Simulation summary

Calculations on orthorhombic ordered CdSe0.5Te0.5(100) (Pmn2_1) (8.9 Å thick layer) with r2SCAN+rVV10 (remark: doubtful: it includes the strain energy of another functional's geometry) yield a γ_surf of 0.39 J/m².
Calculations on a 2D sheet of monoclinic ordered Hf0.5Ti0.5Te2 (P2/m) (number of layers: 2) with TASK yield a near-Fermi-level density of states (DOS, window half-width ≈ 0.2 eV) of 0.230 states/eV per atom.
Calculations on tetragonal V7Cr(100) (I4/mmm) (4.2 Å thick layer) with vdW-DF-C09 yield a WF of 4.30 eV.
With HSE06 hybrid DFT, we obtain for a neutral Mg antisite on the Cu site in hexagonal Ba4Mg2RhCu (P-6m2) (supercell size: 32 atoms, reference: pure elements) (remark: doubtful: it includes the strain energy of another functional's geometry) a defect formation enthalpy ΔHf of 0.60 eV.
Calculations on a neutral Sb antisite on the Br site in hexagonal La5Sb3Br (P6_3/mcm) (supercell size: 36 atoms, reference: pure elements) with DFT (PBEsol) yield a defect formation enthalpy ΔHf of 1.74 eV.
With HSE06 hybrid DFT, we obtain for substitutional Si on the Sb site in tetragonal Hf2Sb (I4/mmm) (sublattice concentration 1/16) a substitution energy of 0.33 eV.
Calculations on trigonal Ti3InAl4N8 (P3m1) with DFT (PBEsol) yield a ΔEf of -1.16 eV atom⁻¹.
Calculations on NbMo2 (I4/mmm) with optPBE-vdW (remark: without LO-TO splitting) yield a highest Γ-point phonon frequency of 253 cm⁻¹.
Calculations on substitutional Si on the C site in trigonal Sc2CF2 (P-3m1) (x_Si = 25%) with HSE06+D3 yield a theoretical widest DOS gap near the Fermi level EF of 0.980 eV and a theoretical E_gap (HOMO-LUMO) of 0.980 eV.
With BEEF-vdW, we obtain for substitutional Ga on the Cu site (site 1 of 2) in beta-Cu3V2O8 (sublattice concentration 1/6) (remark: not the ground state) a net μ_spin per cell of 3.999 μ_B and a largest local spin magnetic moment μ_spin of 0.537 μ_B.
With OFR2, we obtain for the (100) surface of VNi5 (Cmmm) (7.0 Å film) (remark: doubtful: it includes the strain energy of another functional's geometry) a γ_surf of 2.74 J/m².
Calculations on monoclinic ScAgF4(110) (P2_1/c) (9.7 Å thick layer) with HSE06 hybrid DFT yield a theoretical smallest valence-to-conduction band gap at the same k-point of 4.365 eV.
With r2SCAN+D3(BJ), we obtain for a neutral Au antisite on the Cu site in cubic RhAuCuZn (F-43m) (supercell of 32 atoms) a near-Fermi-level density of states (DOS, window half-width ≈ 0.4 eV) of 0.276 states/eV per atom.
Calculations on HfMnIrRh (F-43m) with DFT (PBEsol) yield a cell parameter a of 6.262 Å.
Calculations on substitutional Ta on the Ti site in tetragonal Ti2In3 (P4/m) (sublattice concentration 1/12) with DFT (PBEsol) yield a near-Fermi-level density of states (DOS, window half-width ≈ 0.4 eV) of 0.637 states/eV per atom.
Calculations on tetragonal Hf2Ga5(100) (P4/mbm) (9.3 Å thick layer) with DFT-LDA yield a theoretical band gap Eg of 0.00 eV.
Calculations on monoclinic SnSi8C (Cm) with mBEEF yield a near-Fermi-level density of states (DOS, window half-width ≈ 0.4 eV) of 0.105 states/eV per atom.
Calculations on trigonal Ru2Rh(10-11) (P-3m1) (9.2 Å thick layer) with r2SCAN meta-GGA yield a γ_surf of 2.99 J/m².
With r2SCAN meta-GGA, we obtain for monoclinic ordered Na0.5Li0.5AuBr2 (P2/m) a hole effective mass mh* harmonically averaged over directions of 1.406 m_0 and a formation energy referenced to the R-3m phases of LiAuBr2 and NaAuBr2 of 6.697 meV atom⁻¹.
With r2SCAN+SOC, we obtain for orthorhombic ZrAuAl2(010) (Cmcm) (15.3 Å thick layer) a near-Fermi-level density of states (DOS, window half-width ≈ 0.2 eV) of 0.580 states/eV per atom.
With r2SCAN+rVV10, we obtain for a neutral Cd-on-Zn antisite (site 2 of 2) in BeCdZn2S4 (R3m) (32-atom cell) a theoretical widest DOS gap near the Fermi level EF of 2.223 eV and a theoretical E_gap (HOMO-LUMO) of 2.223 eV.
With r2SCAN meta-GGA, we obtain for cubic ScZrRuCo(110) (F-43m) (8.9 Å thick layer) a γ_surf of 2.12 J/m².
Calculations on rhombohedral ordered AlP0.5As0.5(11-20) (R-3m) (5.4 Å thick layer) with SCAN+rVV10 yield a WF of 4.69 eV.
With DFT-LDA, we obtain for the (010) surface of ScZrZn2 (Cmcm) (14.0 Å film) a WF of 4.16 eV.